InAs (indium(III) arsenide) (#129) / DFT (LDA) / lowest zone-centre optic mode frequency (negative when imaginary) 56.94 cm-1